When the reaction ZnEt2 → ZnEt* + Et* (dissociative adsorption) on bare Cu2O(111) (simulation cell of area 1.24 nm²) is calculated with r2SCAN+rVV10 (remark: the reference surface relaxed to a lower form), the TS bond length of the new Zn-O bond is 2.08 angstrom, the TS bond length of the new C-Cu bond is 2.00 angstrom, the TS bond length of the scissile Zn-C bond is 2.15 angstrom and the TS imaginary frequency (lower bound) is 464 cm^-1.